{"formula": "BaAc2SbTe2", "sg": "P-3m1", "xc": "r2SCAN+rVV10", "surface energy of the most stable facet and termination [J m-2]": 0.54, "work function Φ for the most stable facet and termination [eV]": 2.60}
{"formula": "Ti3Cd2C2", "sg": "R-3m", "xc": "SCAN", "atomic volume [Å³/atom]": 14}
{"formula": "VCo3Si6(001)", "sg": "P-4c2", "case": "spin-paired calculation", "xc": "DFT (r2SCAN)", "remark": "perhaps lowered by a distortion", "γ_surf [J m-2]": 1.3}
{"formula": "La5Al3Ti3O18(110)", "sg": "P-1", "xc": "DFT (r2SCAN)", "γ_surf [J m-2]": 1.4}
{"formula": "SrScHf2N4", "sg": "R-3m", "xc": "DFT-PBEsol", "bulk modulus B [GPa]": 202}
{"formula": "Co3CuSi4(10-11)", "sg": "R3", "case": "spin-paired calculation", "xc": "DFT (r2SCAN)", "γ_surf [J m-2]": 1.3}
{"formula": "Ni2Cu7Be8Pb", "sg": "P4/nmm", "xc": "DFT (r2SCAN)", "density ρ [g/cm3]": 7.17, "energy relative to the most stable decomposition products [meV/atom]": 35, "cohesive energy [eV/atom]": 4.02, "electronic DOS g(EF) [per eV per atom]": 0.32}
{"formula": "Hf2CN", "sg": "R-3m", "xc": "DFT (r2SCAN)", "γ (most stable face and termination, C-rich limit) [J m-2]": 1.77, "electron work function for the energetically most favorable surface orientation and termination in the carbon-rich limit [eV]": 2.68}
{"formula": "Li15Hf8N16", "sg": "P3m1", "xc": "DFT (r2SCAN)", "magnetic moment [μ_B/atom]": 0.0}
{"formula": "Pt5Si3(021)", "sg": "Pbam", "xc": "DFT (r2SCAN)", "remark": "perhaps lowered by a distortion", "γ_surf [J m-2]": 1.2}
{"formula": "Na9Al3Sb2As4", "sg": "Ibam", "xc": "hybrid DFT (HSE06)", "computed minimum direct energy gap [eV]": 1.63, "computed band gap in the presence of spin-orbit coupling [eV]": 1.53}
{"formula": "NiCu2In5Sn", "sg": "P3m1", "xc": "DFT (r2SCAN)", "remark": "−1.02 eV on another face", "*COOH adsorption energy ΔE from r2SCAN [eV]": -0.51}
{"formula": "LiBeB5As", "sg": "P21/c", "xc": "r2SCAN+rVV10", "bulk modulus B [GPa]": 143}
{"formula": "La2BC(010)", "sg": "Cmcm", "xc": "DFT (r2SCAN)", "γ_surf [J m-2]": 0.4}
{"formula": "Lu27In7ZrN35", "sg": "R3", "case": "H_i defect", "xc": "DFT (r2SCAN)", "relaxation volume of one H interstitial [Å3]": 2.7, "change in total magnetization of the cell upon insertion of one H atom [μ_B]": 0.00}
{"formula": "GdBi31O16Se31S", "sg": "P4mm", "xc": "r2SCAN+rVV10", "density ρ [g/cm3]": 8.19, "energy relative to the most stable decomposition products [meV/atom]": 55, "cohesive energy [eV/atom]": 3.49}